DFT-r2SCAN gives a configurationally random alloy of V0.75La0.25Pd3 (space group No. 221) a mixing energy of 29.0 meV per atom, an enthalpic interaction parameter of 0.619 eV per shared site, a density ρ of 10.42 g/cc and a departure of the cell volume from Vegard's law (positive if larger) of 0.8 %.